Calculated properties

r²SCAN+SOC gives the Ni₄Au₂Si₇ (001) surface [#12] (7.5 Å film) a vacuum work function of 5.06 eV.
DFT (r2SCAN) gives the Ni₃Fe (110) surface [#123] (3.5 Å film) a vacuum work function of 4.76 eV.
hybrid DFT (HSE06) gives a film with its surfaces parallel to the (100) planes of PdGa₃ (about 8 Å thick, with Al for the outermost Ga) a vacuum work function of 4.00 eV.
DFT (r2SCAN) gives the MgAu₂ZnAl (112̄0) surface [#156] (6.7 Å film) (remark: doubtful) a vacuum work function of 4.33 eV.